First-principles data

cubic Cu3Ni in Fm-3m, cubic by PET-OMat-S (machine-learned potential) => formation energy from the elements 0.04 eV atom⁻¹
cubic Pb6SiO8 in F-43m, cubic by GGA-PBEsol => m_h* (harmonic average over directions) 2.087 m_e, Voigt–Reuss–Hill shear modulus 21.26 GPa, E_VRH 53.25 GPa, C11 55.69 GPa, C12 25.89 GPa, C44 26.98 GPa
InGa3P2As2 in P3m1 by r²SCAN => average volume per atom 22.8 A^3/atom
tetragonal Ag8Ga in I4/mmm, tetragonal by r²SCAN => computed band gap E_g 0.00 eV
cubic Sr3PbO4 in Pm-3m, cubic by SevenNet-0 (machine-learned potential) => Voigt–Reuss–Hill shear modulus 38.23 GPa, E_VRH 97.80 GPa, C11 130.4 GPa, C12 45.53 GPa, C44 35.66 GPa, Poisson's ratio (Voigt–Reuss–Hill average) 0.279
rutile-type silica, -1% strain applied along the [100] axis by PET-OMAD-S+D3(BJ) (machine-learned potential) => total energy per atom referenced to zero strain 0.718 meV/atom, longitudinal stress in uniaxial tension (+) or compression (−) -3.198 GPa
tetragonal Sr2Cu2MgO2S2 in I4/mmm, tetragonal by r²SCAN => m_e* 0.28 m_e
hexagonal Fe3Ni in P63/mmc, hexagonal by GGA-PBEsol (remark: not the ground state) => magnetic moment 0.75 μ_B/atom
Ba2CdO3 in Immm, on the lattice of Sr2CdO3 by mTASK => computed lowest direct bandgap 3.928 eV
orthorhombic TiW3 in Immm, orthorhombic by r²SCAN => mass density 15.71 g cm⁻³, avg. NN distance r_NN 2.714 angstrom, cell length a 3.160 angstrom, lattice parameter b 4.440 angstrom, unit cell dimension c 9.033 angstrom, average nearest-neighbor distance at the 8-coordinate Ti site 2.764 angstrom
monoclinic Mg2Sc2MoWO8 in C2/m, monoclinic, -0.75% strain applied along the [010] axis by HSE (remark: not the ground state) => magnetic moment 0.00 μ_B/atom
tetragonal Nb3Zn2 in I4/mmm, tetragonal by GGA-PBEsol => K_0 141 GPa
trigonal MgCdHg2S4 in P3m1, trigonal by GGA-PBEsol => K_0 59 GPa
trigonal Mg3Pb3Se5Te in P3m1, trigonal, in the Mg3Cd3Se5Te lattice by HSE => computed lowest direct bandgap 1.670 eV
monoclinic Zn3SeTeS in Cc, monoclinic by DFT-LDA => m_e* 0.10 m_e
rhombohedral Ge3In2S6 in R3m, rhombohedral by HSE => near-Fermi-level density of states (DOS, window half-width ≈ 0.4 eV) 0.120 states/eV per atom